Computed values

Calculations on NH3 adsorbed on a full inhibitor layer of butanethiol (bound by BuSH → C4H9S* + ½ H2; 6.1 per nm²) on bare W(110) surface (1.48 nm² cell) with r²SCAN+rVV10 (remark: includes a rearrangement of the surface) yield a d(N_ads–W_surf), shortest of 2.22 Å, a d(H_ads–S_surf), shortest of 2.33 Å and a net Bader charge on the adsorbed molecule of 0.04 e.
With r²SCAN+rVV10, we obtain for tetrakis(ethylmethylamido)hafnium adsorbed on bare W-terminated (0001) WC (0.88 nm² cell) (remark: a lower, reacted state exists; crowded by its periodic images) a d(N_ads–W_surf), shortest of 2.37 Å, a maximum Hf-N bond elongation upon adsorption of 6 % and a net Bader charge on the adsorbed molecule of -0.44 e.